Computed values

| Formula | Case | Theory | Remark | E_seg relative to the same defect in bulk NiAl (negative = bound) [eV] |
|---|---|---|---|---|
| V_Ni migration along the CsCl-type NiAl Σ3(111)[1-10] STGB | - | PBEsol | not checked against measurements | -0.19 |
| diffusion of the Al vacancy along the coincidence interface of NiAl(110) with Ru(0001) | matched at 8:15 surface cells, rotated by 30°, Ru strained by -0.2% and -2.2% | PBEsol | the same calculation in r2SCAN missed its lab check; an idealized interface | -0.41 |